formula	case	theory	remark	result
underdense amorphous InGaZnO4 of density 5.53 g/cm³	O atom (bonded to 1 In, 1 Ga and 1 Zn; to 1 In, 1 Ga and 2 Zn without the defect; 3.49 Å from the defect) at interstitial H (charge +1; as a hydroxyl; nearest metals Zn at 2.3 Å, Ga at 2.5 Å, In at 2.6 Å, Zn at 2.8 Å and In at 2.9 Å)	r2SCAN meta-GGA	such values missed their lab check; a learned potential made the glass	NQCC C_Q for ¹⁷O 4.22 MHz; asymmetry η_Q of the quadrupole coupling tensor 0.81
amorphous phase of In-Ga-Zn-O with 4:1:1 cation stoichiometry	O atom (bonded to 3 In; 2.73 Å from the defect) at interstitial H (charge -1; as H on metal; nearest metals Zn at 1.7 Å, In at 2.1 Å, Ga at 2.2 Å, In at 3.2 Å and In at 3.7 Å)	r2SCAN meta-GGA	such values missed their lab check; a learned potential made the glass; usually not the lowest form at this charge; includes a lasting rearrangement of the glass	NQCC C_Q for ¹⁷O 5.98 MHz; asymmetry η_Q of the quadrupole coupling tensor 0.58
amorphous phase of In-Ga-Zn-O with 1:3:6 cation stoichiometry	O atom (bonded to 3 Zn; 2.84 Å from the defect) at an O vacancy holding two H (charge +2; as one H on metal and a hydroxyl; the missing O was bonded to 1 Ga and 3 Zn; nearest metals Ga at 1.8 Å, Zn at 2.1 Å, Zn at 2.3 Å, Zn at 2.8 Å and Zn at 3.3 Å)	LAK on r²SCAN geometries	such values missed their lab check; a learned potential made the glass; the structure isn't a minimum in HSE06	NQCC C_Q for ¹⁷O 3.77 MHz
amorphous In-Ga-Zn oxide (In:Ga:Zn = 2:2:1)	O atom (bonded to 2 Ga and 1 Zn; 3.06 Å from the defect) at interstitial H (charge -1; as a hydroxyl; nearest metals Zn at 2.2 Å, In at 2.5 Å, In at 2.6 Å, Ga at 2.7 Å and Zn at 2.7 Å)	LAK on r²SCAN geometries	such values missed their lab check; a learned potential made the glass; metals trap two of the electrons, and in HSE06 such forms are almost never as stable as charge +1; includes a lasting rearrangement of the glass	NQCC C_Q for ¹⁷O 4.52 MHz
amorphous form of In2O3	O atom (bonded to 4 In; 2.89 Å from the defect) at an O vacancy holding one H (charge +1; as H on metal; the missing O was bonded to 3 In; nearest metals In at 1.9 Å, In at 2.3 Å, In at 2.4 Å, In at 3.4 Å and In at 4.0 Å)	HSE06 on r²SCAN geometries	such values missed their lab check; a learned potential made the glass	NQCC C_Q for ¹⁷O 1.27 MHz
amorphous In-Ga-Zn oxide (In:Ga:Zn = 4:2:3)	O atom (bonded to 1 In and 3 Zn at 1.89 to 2.18 Å), defect-free, quenched sample 3	LAK on r²SCAN geometries	such values missed their lab check; a learned potential made the glass	NQCC C_Q for ¹⁷O 2.29 MHz
amorphous In-Ga-Zn oxide (In:Ga:Zn = 2:1:1)	O atom (bonded to 2 In and 2 Zn at 2.06 to 2.16 Å), defect-free, quenched sample 2	LAK on r²SCAN geometries	such values missed their lab check; a learned potential made the glass	NQCC C_Q for ¹⁷O -2.08 MHz
amorphous oxide of In and Zn in the atomic ratio 1:1	O atom (bonded to 4 Zn at 1.91 to 2.03 Å), defect-free, quenched sample 1	HSE06 on r²SCAN geometries	such values missed their lab check; a learned potential made the glass	NQCC C_Q for ¹⁷O 1.17 MHz
amorphous In-Ga-Zn oxide (In:Ga:Zn = 10:1:1)	O atom (bonded to 3 In; 2.90 Å from the defect) at an O vacancy holding one H (charge -1; as H on metal; the missing O was bonded to 3 In; nearest metals Ga at 1.6 Å, In at 2.1 Å, In at 2.1 Å, In at 2.2 Å and In at 3.9 Å)	LAK on r²SCAN geometries	such values missed their lab check; a learned potential made the glass; it may ionize in a larger cell; metals trap two of the electrons, and in HSE06 such forms are almost never as stable as charge +1	NQCC C_Q for ¹⁷O 3.98 MHz
amorphous oxide of Ga and Zn in the atomic ratio 1:1	O atom (bonded to 3 Ga; 3.54 Å from the defect) at interstitial H (charge -1; as a hydroxyl; nearest metals Ga at 2.4 Å, Zn at 2.4 Å, Ga at 2.7 Å, Ga at 2.8 Å and Ga at 2.8 Å)	r2SCAN meta-GGA	such values missed their lab check; a learned potential made the glass; metals trap two of the electrons, and in HSE06 such forms are almost never as stable as charge +1; includes a lasting rearrangement of the glass	NQCC C_Q for ¹⁷O 4.18 MHz; asymmetry η_Q of the quadrupole coupling tensor 0.41
amorphous In-Ga-Zn oxide (In:Ga:Zn = 1:1:4)	O atom (bonded to 1 In, 1 Ga and 2 Zn; 3.60 Å from the defect) at interstitial H (charge +1; as a hydroxyl; nearest metals Zn at 2.5 Å, Zn at 2.5 Å, Zn at 2.6 Å, Zn at 2.7 Å and Ga at 3.2 Å)	r2SCAN meta-GGA	such values missed their lab check; a learned potential made the glass	NQCC C_Q for ¹⁷O 3.48 MHz; asymmetry η_Q of the quadrupole coupling tensor 0.31
amorphous oxide of Ga and Zn in the atomic ratio 1:5	O atom (bonded to 4 Zn; 3.00 Å from the defect) at an O vacancy holding one H (charge -1; as H on metal; the missing O was bonded to 1 Ga and 2 Zn; nearest metals Zn at 1.8 Å, Zn at 2.1 Å, Zn at 2.7 Å, Zn at 2.7 Å and Ga at 2.9 Å)	r2SCAN meta-GGA	such values missed their lab check; a learned potential made the glass; metals trap two of the electrons, and in HSE06 such forms are almost never as stable as charge +1	NQCC C_Q for ¹⁷O 1.29 MHz; asymmetry η_Q of the quadrupole coupling tensor 0.64
amorphous phase of In-Ga-Zn-O with 5:1:6 cation stoichiometry	O atom (bonded to 3 In; to 2 In and 2 Zn without the defect; 3.49 Å from the defect) at interstitial H (charge -1; as a hydroxyl; nearest metals Zn at 2.3 Å, Zn at 2.3 Å, Zn at 2.5 Å, In at 2.6 Å and Ga at 2.7 Å)	r2SCAN meta-GGA	such values missed their lab check; a learned potential made the glass; it may ionize in a larger cell; metals trap two of the electrons, and in HSE06 such forms are almost never as stable as charge +1; includes a lasting rearrangement of the glass	NQCC C_Q for ¹⁷O 3.96 MHz; asymmetry η_Q of the quadrupole coupling tensor 0.62
amorphous phase of In-Ga-Zn-O with 2:3:1 cation stoichiometry	O atom (bonded to 2 In and 1 Zn; 3.98 Å from the defect) at interstitial H (charge -1; as a hydroxyl; nearest metals Zn at 2.5 Å, Ga at 2.6 Å, In at 2.8 Å, In at 2.9 Å and In at 3.0 Å)	HSE06 on r²SCAN geometries	such values missed their lab check; a learned potential made the glass; metals trap two of the electrons, and in HSE06 such forms are almost never as stable as charge +1; includes a lasting rearrangement of the glass	NQCC C_Q for ¹⁷O 4.65 MHz
amorphous In-Ga oxide (In:Ga = 1:1)	O atom (bonded to 1 In and 2 Ga; 3.65 Å from the defect) at interstitial H (charge +1; as a hydroxyl; nearest metals In at 2.6 Å, In at 2.7 Å, Ga at 2.8 Å, In at 2.8 Å and Ga at 2.9 Å)	LAK on r²SCAN geometries	such values missed their lab check; a learned potential made the glass	NQCC C_Q for ¹⁷O 3.49 MHz
amorphous phase of In-Ga-Zn-O with 1:1:2 cation stoichiometry	O atom (bonded to 3 Zn; to 4 Zn without the defect; 1.63 Å from the defect) at interstitial H (charge -1; as a hydroxyl; nearest metals Zn at 2.5 Å, Zn at 2.5 Å, Zn at 2.6 Å, Ga at 2.7 Å and In at 2.8 Å)	r2SCAN meta-GGA	such values missed their lab check; a learned potential made the glass; metals trap two of the electrons, and in HSE06 such forms are almost never as stable as charge +1; includes a lasting rearrangement of the glass	NQCC C_Q for ¹⁷O -2.82 MHz; asymmetry η_Q of the quadrupole coupling tensor 0.81
amorphous oxide of Ga and Zn in the atomic ratio 5:1	O atom (bonded to 2 Ga and 1 Zn at 1.83 to 1.97 Å), defect-free, quenched sample 2	HSE06 on r²SCAN geometries	such values missed their lab check; a learned potential made the glass	NQCC C_Q for ¹⁷O 5.61 MHz
amorphous form of Ga2O3	O atom (bonded to 3 Ga at 1.79 to 1.93 Å), defect-free, quenched sample 2	LAK on r²SCAN geometries	such values missed their lab check; a learned potential made the glass	NQCC C_Q for ¹⁷O 3.91 MHz
amorphous phase of In-Ga-Zn-O with 3:1:1 cation stoichiometry	O atom (bonded to 2 In, 1 Ga and 1 Zn at 1.98 to 2.31 Å), defect-free, quenched sample 2	HSE06 on r²SCAN geometries	such values missed their lab check; a learned potential made the glass	NQCC C_Q for ¹⁷O 3.95 MHz
amorphous phase of In-Ga-Zn-O with 1:3:2 cation stoichiometry	O atom (bonded to 1 In, 1 Ga and 2 Zn; 2.98 Å from the defect) at interstitial H (charge -1; as H on metal; nearest metals Zn at 1.6 Å, Ga at 2.2 Å, Zn at 2.7 Å, Ga at 2.9 Å and In at 3.0 Å)	HSE06 on r²SCAN geometries	such values missed their lab check; a learned potential made the glass; usually not the lowest form at this charge	NQCC C_Q for ¹⁷O 3.30 MHz
amorphous phase of In-Ga-Zn-O with 3:1:2 cation stoichiometry	O atom (bonded to 2 In and 1 Ga; 3.01 Å from the defect) at an O vacancy (charge +2; the missing O was bonded to 3 In; nearest metals In at 2.1 Å, In at 2.2 Å, In at 2.6 Å, In at 2.7 Å and Zn at 3.6 Å)	LAK on r²SCAN geometries	such values missed their lab check; a learned potential made the glass; the sign means little, as η is near 1	NQCC C_Q for ¹⁷O 5.20 MHz
amorphous phase of In-Ga-Zn-O with 2:1:3 cation stoichiometry	O atom (bonded to 1 In, 1 Ga and 2 Zn at 1.90 to 2.19 Å), defect-free, quenched sample 2	HSE06 on r²SCAN geometries	such values missed their lab check; a learned potential made the glass	NQCC C_Q for ¹⁷O -3.05 MHz
amorphous oxide of In and Zn in the atomic ratio 2:1	O atom (bonded to 1 In and 3 Zn at 1.93 to 2.45 Å), defect-free, quenched sample 1	r2SCAN meta-GGA	such values missed their lab check; a learned potential made the glass	NQCC C_Q for ¹⁷O -1.54 MHz; asymmetry η_Q of the quadrupole coupling tensor 0.61